First-principles data

1. bare TiN(100), reaction Ru(tmm)(CO)3 → Ru(tmm)(CO)2* + CO* (Ru(tmm)(CO)3 = tricarbonyl(trimethylenemethane)ruthenium), 1.16 nm² cell: r²SCAN+rVV10 Bader charge of the reacting Ti atom at the transition state 1.86 e, Bader charge of the reacting Ru atom at the transition state 0.62 e, Bader charge of the reacting C atom at the transition state 0.76 e